Formula & Case & Functional & Remark & d_TS(Ir-C), breaking bond [Å] & Magnitude of the imaginary vibrational wavenumber at the saddle point, slab kept rigid [cm-1] & net Bader charge of the adsorbate at the transition state [e] & Zero-point energy correction to the forward activation energy [eV] \\
\hline
reaction Ir(Me-amd)(CO)2* → Ir(Me-amd)(CO)* + CO* on Ir(111) precovered with 7.4 O per nm² & 1.61 nm² cell, Me-amd: N,N'-dimethylacetamidinate & rev-vdW-DF2 & the barrier may be too high, as the path starts above the reactants' lowest state & 2.60 & 41 & -0.05 & -0.05 \\